According to r²SCAN+rVV10, the band of the rock of CH3 bonded to O (2 modes per cell) at the reacting site after the step O-H* + SiMe3(OMe) → O-SiMe2(OMe)* + CH4 on (101) surface of α-cristobalite SiO2 with 4.9 Q³ silanols/nm² (1.6 nm² supercell) (remark: such values missed their lab check in r2SCAN+rVV10; the product may have lower forms) has an intensity-weighted centroid of the harmonic frequencies of 1195 cm^-1 and a harmonic frequency with H replaced by D of 928 cm^-1.